First-principles data

Calculations on OH* → H* + O* on O-precovered Ru(10$\bar{1}$5) (8.9 O atoms/nm²) (in-plane cell area 1.35 nm²) with rev-vdW-DF2 (remark: not checked against measurements; the layer rearranges into a higher form than its reference, and a lower one may exist; the search may have missed a lower arrangement of the layer) yield a reaction energy (each species adsorbed separately) of 0.70 eV.